Computed values

Formula & Space group & Theory & Average distance from the Sb site to its 6 nearest neighbors [Å] \\
\hline
TaSbO$_5$ & C2/m, no. 12 & DFT (PBE) & 2.004 \\